Simulation summary

* Mn2Te3 (P63/mcm), (10-11) surface, 8.1 Å film: DFT (LDA) DOS within ~0.2 eV of EF 0.617 states/eV per atom, spin polarization near the Fermi level -15.29 %, largest atomic spin magnetic moment 3.399 μ_B